{"formula": "tetragonal LaCuZnGa₂", "sg": "No. 119", "xc": "LDA", "density of states within about 0.2 eV of the Fermi level [states/eV per atom]": 0.391}
{"formula": "rock-salt CrC", "case": "(110) plane strained biaxially by -1.6%", "xc": "HSE06", "density of states within about 0.2 eV of the Fermi level [states/eV per atom]": 0.174, "spin polarisation near the Fermi level [%]": 65.02, "largest spin moment on one atom [μB]": 2.256, "energy relative to the unstrained cell [meV/atom]": 5.607, "mean in-plane stress, positive in tension [GPa]": -6.777}
{"formula": "tetragonal Ti₂NbMg", "sg": "No. 123", "case": "in the unit cell of Ti₂NbIn", "xc": "SOGGA11", "density of states within about 0.2 eV of the Fermi level [states/eV per atom]": 1.360, "mean Fermi velocity [10⁵ m/s]": 2.478}
{"formula": "tetragonal YFe₂SiP", "sg": "No. 107", "xc": "vdW-DF2", "density of states within about 0.2 eV of the Fermi level [states/eV per atom]": 0.572}
{"formula": "trigonal Ga₃AlAs₂Bi₂", "sg": "No. 156", "case": "in the unit cell of Ga₃AlAs₂Sb₂", "xc": "LDA", "density of states within about 0.2 eV of the Fermi level [states/eV per atom]": 0.124}
{"formula": "tetragonal Ta₃Li₂", "sg": "No. 139", "xc": "LDA (VWN)", "density of states within about 0.2 eV of the Fermi level [states/eV per atom]": 0.773}
{"formula": "Y3O", "sg": "P6322", "case": "on the lattice of Sc3O", "xc": "optB86b-vdW", "density of states within about 0.2 eV of the Fermi level [states/eV per atom]": 1.024}
{"formula": "monoclinic Au₂CdSnS₃Te", "sg": "No. 8", "xc": "BEEF-vdW", "density of states within about 0.2 eV of the Fermi level [states/eV per atom]": 0.099}
{"formula": "HfTiTe6", "sg": "Pm", "xc": "HSE06", "density of states within about 0.2 eV of the Fermi level [states/eV per atom]": 0.251}
{"formula": "cubic MgLaScCd", "sg": "No. 216", "case": "under uniaxial strain of +1% in the [100] direction", "xc": "r²SCAN+D3(BJ)", "density of states within about 0.2 eV of the Fermi level [states/eV per atom]": 1.111, "mean Fermi velocity [10⁵ m/s]": 2.624, "energy relative to the unstrained cell [meV/atom]": 0.438, "uniaxial stress, positive in tension [GPa]": 0.586}
{"formula": "cubic Mg₃Cd", "sg": "No. 225", "case": "in the unit cell of Mg₃Nd", "xc": "HSE06", "density of states within about 0.2 eV of the Fermi level [states/eV per atom]": 0.445, "mean Fermi velocity [10⁵ m/s]": 13.92}
{"formula": "tetragonal SnGeAs₂", "sg": "No. 122", "xc": "HSE06", "density of states within about 0.2 eV of the Fermi level [states/eV per atom]": 0.095}
{"formula": "trigonal BaMgPd₂Zn₂", "sg": "No. 164", "case": "(112̄0) biaxial strain, ε_∥ = +1%, ε_⊥ = 0", "xc": "r2SCAN", "density of states within about 0.2 eV of the Fermi level [states/eV per atom]": 0.411, "energy relative to the unstrained cell [meV/atom]": 1.542, "mean in-plane stress, positive in tension [GPa]": 1.173}
{"formula": "hexagonal Ca₃PtAl₃Sn₂", "sg": "No. 189", "xc": "HSE06", "remark": "doubtful: the average over energy may be far from the value at the Fermi level itself, and can even change the other way", "density of states within about 0.2 eV of the Fermi level [states/eV per atom]": 0.302}
{"formula": "cubic CrTaF₆", "sg": "No. 225", "xc": "vdW-DF-cx", "density of states within about 0.2 eV of the Fermi level [states/eV per atom]": 1.685, "spin polarisation near the Fermi level [%]": 24.89, "largest spin moment on one atom [μB]": 4.158}
{"formula": "tetragonal Ta₂Co", "sg": "No. 140", "case": "(110) plane strained biaxially by +2%", "xc": "optB88-vdW", "remark": "doubtful: the average over energy may be far from the value at the Fermi level itself, and can even change the other way", "density of states within about 0.2 eV of the Fermi level [states/eV per atom]": 0.872}
{"formula": "orthorhombic Ga₂NSb", "sg": "No. 26", "case": "uniaxial [100] strain of +2.4%, laterally clamped", "xc": "PBEsol", "density of states within about 0.2 eV of the Fermi level [states/eV per atom]": 0.209, "energy relative to the unstrained cell [meV/atom]": 3.786, "uniaxial stress, positive in tension [GPa]": 2.696}
{"formula": "cubic Mo₃Rh", "sg": "No. 223", "case": "in the unit cell of Nb₃Rh", "xc": "r²SCAN+SOC", "density of states within about 0.2 eV of the Fermi level [states/eV per atom]": 1.413}
{"formula": "MgTi2C", "sg": "R3m", "xc": "PBEsol", "density of states within about 0.2 eV of the Fermi level [states/eV per atom]": 0.693, "mean Fermi velocity [10⁵ m/s]": 2.698, "shear modulus (Hill average) [GPa]": 35.61, "Young's modulus (Hill average) [GPa]": 95.64, "elastic constant C11 [GPa]": 229.5, "elastic constant C12 [GPa]": 77.71}
{"formula": "HfNiSi", "sg": "P4/nmm", "xc": "PBEsol", "density of states within about 0.2 eV of the Fermi level [states/eV per atom]": 0.507, "shear modulus (Hill average) [GPa]": 101.8, "Young's modulus (Hill average) [GPa]": 256.5, "elastic constant C11 [GPa]": 280.0, "elastic constant C12 [GPa]": 106.2, "elastic constant C13 [GPa]": 124.5}
{"formula": "tetragonal FePtNi", "sg": "No. 107", "case": "(110) plane strained biaxially by +2.4%", "xc": "PBEsol+SOC", "density of states within about 0.2 eV of the Fermi level [states/eV per atom]": 0.878, "largest spin moment on one atom [μB]": 2.830, "largest orbital moment on one atom, in size [μB]": 0.064}
{"formula": "tetragonal TiNbCoSi₂", "sg": "No. 119", "xc": "WC", "density of states within about 0.2 eV of the Fermi level [states/eV per atom]": 0.865, "spin polarisation near the Fermi level [%]": 6.64, "largest spin moment on one atom [μB]": 1.095}
{"formula": "tetragonal YZrIn", "sg": "No. 107", "xc": "r²SCAN+SOC", "density of states within about 0.2 eV of the Fermi level [states/eV per atom]": 0.714, "mean Fermi velocity [10⁵ m/s]": 3.782}
{"formula": "tetragonal ZrNbN₂", "sg": "No. 123", "xc": "r2SCAN", "density of states within about 0.2 eV of the Fermi level [states/eV per atom]": 0.442, "mean Fermi velocity [10⁵ m/s]": 8.415}